Simulation summary

Formula  Space group  Method  Result
V3BC2  Cmcm  DFT-PBE  compression modulus 279 GPa
Sr2CrTcO6  P4/mmm  DFT-r2SCAN  maximum local magnetic moment 2.08 μB; saturation magnetization 0.00 T; Fermi-level spin polarization magnitude 0.0 %
iron zinc germanide FeZnGe  #129  r2SCAN+rVV10  formation energy from the elements -0.01 eV/atom
KBiP2Se6  P21  r2SCAN+rVV10  magnetic moment per atom 0.00 Bohr magnetons per atom